Calculated properties

disilver trioxide (Ag₂O₃) [#43], (010) facet, d_slab = 9.7 Å by PBE+D3 => electron affinity 6.7 eV
W₂MoS₅Se [#8], free-standing 2D crystal, thickness of 2 layers by PBE+D3(BJ) => cleavage energy 0.6 J/m²
YScAl3N5 [Cm] by LDA => hole mass (harmonic mean over directions) 0.584 m_e
cerium hexaboride (CeB₆) [#221], (111) facet, d_slab = 7.1 Å by LDA (remark: doubtful: it includes the strain energy of another functional's geometry) => surface energy 1.9 J/m²
InGaN₂(112̄0) slab [#156], d_slab = 10.1 Å by LDA (remark: doubtful: it includes the strain energy of another functional's geometry) => surface energy 1.5 J/m²
FePd₃(110) slab [#47], d_slab = 8.9 Å by PBE => net moment 1.0 μB per atom
PtPd4 [R-3m], neutral Pd vacancy (next to 9 Pd and 3 Pt), 35-atom cell by PBEsol (remark: doubtful) => density of states within about 0.4 eV of the Fermi level 1.564 states/eV per atom
ScSnSe2I [I-4m2], Al substituting for Sn, 1 in 5 by HSE06 => calculated widest gap near the Fermi level 0.815 eV, calculated gap between filled and empty levels 0.042 eV, net spin moment of the cell 1 μB, largest spin moment on one atom 0.108 μB
TiRuO₄ [#65] by CHGNet 0.3.0 (machine-learned potential) => volume 11 Å³ per atom
RhGe [Pnma], (001) surface, 12.9 Å film by PBEsol => density of states within about 0.2 eV of the Fermi level 0.433 states/eV per atom
Sc2InN3 [I4/mmm], neutral Sc vacancy, 30-atom cell by r²SCAN (remark: doubtful: the moment doesn't fit the electron count, so bands are partly filled on this k-mesh) => net spin moment of the cell 2.274 μB, largest spin moment on one atom 0.287 μB
rock-salt chromium(II) telluride(001) slab, d_slab = 14.3 Å by PBE => net moment 2.0 μB per atom
TiCuSb [#194], substitutional Hf impurity at the Ti site, on 1 of 12 sublattice sites by vdW-DF-cx => density of states within about 0.4 eV of the Fermi level 0.940 states/eV per atom
IrMoO₅ [#38], +1.2% biaxial strain in the (001) plane, indexed on the ordered cell by LAK => density of states within about 0.4 eV of the Fermi level 0.282 states/eV per atom
Mg₂CdZnO₄ [#156] by LDA => energy of formation -2.1 eV per atom
In₄GaAs₂Sb₃ [#8] by PBEsol+D3 (remark: doubtful: it includes the strain energy of another functional's geometry) => energy of formation -0.1 eV per atom